DFT results

According to r2SCAN, La6B2C3Br3 (P2/m) has a square root of the Fermi-surface average of v_F² of 3.83 10⁵ m/s and an ω_p,mid/ω_p,min of 3.0. At the r2SCAN level, Mo2CoB4 (Immm) shows a square root of the Fermi-surface average of v_F² of 3.30 10⁵ m/s. According to r2SCAN, Lu5Si3 (P63/mcm) has a square root of the Fermi-surface average of v_F² of 2.82 10⁵ m/s. According to r2SCAN, NiAs-type ScTe (P63/mmc) has a square root of the Fermi-surface average of v_F² of 3.72 10⁵ m/s. According to r2SCAN, Ta2BSe2 (P-3m1) has a square root of the Fermi-surface average of v_F² of 5.70 10⁵ m/s and an average in-plane plasma frequency (r2SCAN) of 4.68 eV. According to r2SCAN, L12 Fe3Pt (Pm-3m) has a square root of the Fermi-surface average of v_F² of 4.54 10⁵ m/s and an ω_p²(majority spin) − ω_p²(minority spin) of 16.2 eV². At the r2SCAN level, Mn5C2 (C2/c) shows a square root of the Fermi-surface average of v_F² of 2.16 10⁵ m/s and an ω_p²(majority spin) − ω_p²(minority spin) of -0.6 eV². At the r2SCAN level, parkerite-type Rh3Bi2S2 shows a square root of the Fermi-surface average of v_F² of 3.95 10⁵ m/s and an ω_p,mid/ω_p,min of 1.4. According to r2SCAN, NaTc3O9 (P-3m1) has a square root of the Fermi-surface average of v_F² of 6.95 10⁵ m/s. At the r2SCAN level, BaMgGa (P4/nmm) shows a square root of the Fermi-surface average of v_F² of 4.24 10⁵ m/s and an ω_p,mid/ω_p,min of 4.2. At the r2SCAN level, CsTi2Cu2As3 (P-4m2) shows a square root of the Fermi-surface average of v_F² of 2.58 10⁵ m/s and an ω_p,mid/ω_p,min of 4.3. According to r²SCAN+rVV10, Li5Ir2PdPt2 (P-6m2) has a square root of the Fermi-surface average of v_F² of 6.97 10⁵ m/s, a minimum directional plasma frequency of 0.63 eV, a resistivity–mean free path product along the least favorable axis of 339.7 10⁻¹⁶ Ω m², a free-carrier plasma frequency along the direction where it is highest of 8.15 eV and a largest minus smallest principal plasma frequency of 7.52 eV. At the r2SCAN level, Nb3AsSe3 (P63/m) shows a square root of the Fermi-surface average of v_F² of 2.24 10⁵ m/s and an ω_p,max/ω_p,min of 1.80. According to r2SCAN, FeIr7 (P4/mmm) has a square root of the Fermi-surface average of v_F² of 4.81 10⁵ m/s. According to r2SCAN, BaHf4S8 (R-3m) has a square root of the Fermi-surface average of v_F² of 4.95 10⁵ m/s and an ω_p,mid/ω_p,min of 4.9. At the r2SCAN level, A15 Zr3Sn shows a square root of the Fermi-surface average of v_F² of 3.36 10⁵ m/s. At the r2SCAN level, InTi4N3 (R-3m) shows a square root of the Fermi-surface average of v_F² of 2.04 10⁵ m/s. At the r2SCAN level, Hf3RhN (Cmcm) shows a square root of the Fermi-surface average of v_F² of 3.57 10⁵ m/s. According to r2SCAN, LaZn2 (Imma) has a square root of the Fermi-surface average of v_F² of 3.47 10⁵ m/s and an ω_p,mid/ω_p,min of 1.0. At the r2SCAN level, Nb5Pd4P4 (I4/m) shows a square root of the Fermi-surface average of v_F² of 3.07 10⁵ m/s. According to r2SCAN, YNbCo2Ge2Si2 (Pmma) has a square root of the Fermi-surface average of v_F² of 4.60 10⁵ m/s and an ω_p,max/ω_p,min of 2.06. At the r2SCAN level, Sr5Ge3 (I4/mcm) shows a square root of the Fermi-surface average of v_F² of 2.44 10⁵ m/s and an ω_p,mid/ω_p,min of 2.2. According to r2SCAN, LaMgNiIn3 (Cmcm) has a square root of the Fermi-surface average of v_F² of 6.74 10⁵ m/s and an ω_p,max/ω_p,min of 1.68. According to r2SCAN, InNb2CS2 (P-3m1) has a square root of the Fermi-surface average of v_F² of 6.68 10⁵ m/s and an average in-plane plasma frequency (r2SCAN) of 5.97 eV. At the r2SCAN level, La3Cu4P4O2 (I4/mmm) shows a square root of the Fermi-surface average of v_F² of 4.10 10⁵ m/s and an ω_p,mid/ω_p,min of 3.3. According to r2SCAN, Nb11Pt5 (I-42m) has a square root of the Fermi-surface average of v_F² of 1.71 10⁵ m/s. At the r2SCAN level, ZrSb (P213) shows a square root of the Fermi-surface average of v_F² of 5.44 10⁵ m/s. According to r2SCAN, Y3Sc3ReTe2 (P-62m) has a square root of the Fermi-surface average of v_F² of 2.17 10⁵ m/s and an ω_p,max/ω_p,min of 1.21. At the r2SCAN level, VWP (Pnma) shows a square root of the Fermi-surface average of v_F² of 2.80 10⁵ m/s. According to r2SCAN, Zr2TiTe (I-4) has a square root of the Fermi-surface average of v_F² of 1.54 10⁵ m/s. At the r2SCAN level, SrRh2P2 (I4/mmm) shows a square root of the Fermi-surface average of v_F² of 4.83 10⁵ m/s and an ω_p,mid/ω_p,min of 1.2. According to r2SCAN, ScRuGe (P-62m) has a square root of the Fermi-surface average of v_F² of 4.17 10⁵ m/s and an ω_p,max/ω_p,min of 7.41.